Calculated properties

Calculations on Hf6MnVN2 (space group Amm2) with r2SCAN+rVV10 (remark: doubtful: the cell and its end members may not have kept one structure) yield an energy of mixing from Hf3MnN and Hf3VN in the Cmcm structure of -66.50 meV/atom.